First-principles data

With GGA-PBEsol, we obtain for Zr<sub>2</sub>MoTc (Fm-3m) a magnetic moment of 0.00 μB/atom.
With r²SCAN, we obtain for Y<sub>6</sub>WO<sub>12</sub> (R-3) a formation energy of -3.63 eV/atom. In the lab, it shows a formation enthalpy of -6694 kJ/mol.
Calculations on Zn3(PO4)2 (P-1) with HSE yield a computed least direct gap of 5.48 eV, a density of 4.32 g/cm³ and an energy above competing phases of 38 meV/atom. In the lab, Zn3(PO4)2 (monoclinic) shows a density of 4 g/cm³ (288 K).
With r²SCAN, we obtain for the (212) surface of Ti2Ru4BeSi (I41/amd) a surface energy of 2.63 J/m2.
With r²SCAN, we obtain for the Li<sub>2</sub>Hg (10-10) surface (P6<sub>2</sub>22) a surface energy of 0.60 J/m2.
With Boltzmann equation in r2SCAN, we obtain for CaPt<sub>3</sub>O<sub>6</sub> (C2/m) a share of the lattice thermal conductivity that is tunnelling between modes at 300 K by the Boltzmann equation in r2SCAN of 0.85 %, a ratio of the best direction's lattice thermal conductivity to the worst's at 300 K by the Boltzmann equation in r2SCAN of 4.53, a lattice thermal conductivity in its worst direction at 300 K by the Boltzmann equation in r2SCAN of 5.97 W/(m K), a mean width of the phonons, as a share of their frequency, at 300 K by the Boltzmann equation in r2SCAN of 0.84 % and a mean lattice thermal conductivity at 300 K by the Boltzmann equation in r2SCAN of 18.37 W/(m K).
With r2SCAN+rVV10, we obtain for Si<sub>3</sub>B<sub>4</sub>O<sub>12</sub> (P1) a shear modulus of 17.1 GPa and a Young's modulus of 41.6 GPa.
With r2SCAN+rVV10, we obtain for ordered In<sub>0.75</sub>Ga<sub>0.25</sub>S (Pm) a computed band gap of 1.71 eV.
With r²SCAN, we obtain for Rh2P (Fm-3m) (spin-orbit: if heavy) a resistivity at 300 K of a square wire 8 nm wide in r2SCAN, with any correction for spin-orbit coupling of 16.0 μΩ cm.
Calculations on LuTaB4 (P6/mmm) with r²SCAN yield a formation energy of -0.86 eV/atom.
With HSE06, with r2SCAN's spin-orbit correction, we obtain for Cs<sub>8</sub>Ga<sub>27</sub>Sb<sub>19</sub> (R3) (wavelength: 670, thickness: 2000, diameter: 20, bias: 3, gap: HSE06, bands: semilocal) a computed band gap in the photodiode of 0.94 eV.
Calculations on CuNi<sub>4</sub>O<sub>5</sub> (Cmcm) with r2SCAN+U yield a bulk modulus of 204 GPa.